Calculated properties

At the LAK on r2SCAN geometries level, an O atom (bonded to 1 In, 1 Ga and 1 Zn; 2.73 Å from the defect) at an O vacancy holding two H (charge +2; as one H on metal and a hydroxyl; the missing O was bonded to 1 In, 1 Ga and 1 Zn; nearest metals Zn at 1.9 Å, Ga at 2.0 Å, In at 2.5 Å, Ga at 2.7 Å and Ga at 3.1 Å) in glassy InGaZnO4 (remark: such values missed their lab check; a learned potential made the glass) shows a nuclear quadrupole coupling constant C_Q of ¹⁷O of 4.26 MHz.